Simulation summary

compound; symmetry; case; method; result
AgK2NbS4; Fddd, #70; -; r²SCAN+rVV10; calculated electronic band gap 2.4 eV
Bi2La3Te; Immm, #71; -; PBEsol; electrical resistivity at 300 K 26 μΩ-cm
ScNb2B6; P6/mmm; (0001) surface; r2SCAN; E_vac − EF 3.3 eV
Al3Co4Ti; R-3m, #166; (11-20)-oriented surface; r2SCAN; specific surface energy 2.4 J/m²